Simulation summary

formula; space group; system; theory; remark; result
TiZr6GeO16; C2; -3.6% biaxial strain in the (001) plane; r2SCAN meta-GGA; doubtful; energy difference ΔE with respect to the unstrained lattice 24.55 meV atom⁻¹
NbTaZr2S4Se4; -; 2D form, -0.75% biaxial strain in its plane; DFT (PBEsol); -; "energy difference ΔE with respect to the unstrained lattice 1.490 meV atom⁻¹; average in-plane stress σ_2D (+ tensile, − compressive) -0.776 N/m"
ordered Zr0.5Ti0.5H; Pmmm; -1% biaxial strain in the (010) plane; PET-OMAD-S (machine-learned potential); -; "energy difference ΔE with respect to the unstrained lattice 0.890 meV atom⁻¹; mean biaxial stress (tension positive) -1.159 GPa"
Sb4GaVO10; Cm; -2.4% biaxial strain in the (001) plane, other dimensions held; PET-OMat-S (machine-learned potential); -; "energy difference ΔE with respect to the unstrained lattice 6.415 meV atom⁻¹; mean biaxial stress (tension positive) -3.004 GPa"
CaI2; Pnnm; +0.8% uniaxial strain along [010]; r2SCAN meta-GGA; -; "energy difference ΔE with respect to the unstrained lattice 0.153 meV atom⁻¹; σ (uniaxial, tension positive) 0.147 GPa"
Al3GaIn2N6; Cm; +1.2% uniaxial strain along [100]; DFT (PBEsol); -; "energy difference ΔE with respect to the unstrained lattice 1.223 meV atom⁻¹; σ (uniaxial, tension positive) 2.778 GPa"
AgLi2Cl3; Immm; +1.6% biaxial strain in the (100) plane; DFT (PBEsol); -; "energy difference ΔE with respect to the unstrained lattice 1.767 meV atom⁻¹; mean biaxial stress (tension positive) 1.067 GPa"
nickel oxide; P42/mmc; +2% uniaxial strain along [100], other dimensions held; r2SCAN meta-GGA; -; "energy difference ΔE with respect to the unstrained lattice 3.886 meV atom⁻¹; σ (uniaxial, tension positive) 6.267 GPa"